Simulation summary

When La2O2(CN2) (space group P-3m1) is calculated with G0W0@r²SCAN, the calculated band gap by G0W0 is 5.71 eV. We ran G0W0@r²SCAN on GeSiS₃ (space group P1) and found that its calculated band gap by G0W0 is 2.96 eV.